{"formula": "triclinic MgSiO2(CO3)", "sg": "P1", "xc": "r2SCAN+rVV10", "computed least direct gap [eV]": 4.68}
{"formula": "Mn3Fe9O16", "sg": "Cm", "xc": "derived from the RPA on the spins' coupling (on r2SCAN+U's orbitals)", "absolute difference in energy between parallel spins and the best other order by the RPA [meV per magnetic atom]": 146}
{"formula": "In2Hf2(Se2)(P2Se6)Se4", "sg": "P-1", "xc": "r²SCAN", "net magnetic moment [μB per atom]": 0.0}
{"formula": "Si2S5", "sg": "P1", "xc": "r2SCAN+rVV10", "computed band gap [eV]": 3.0}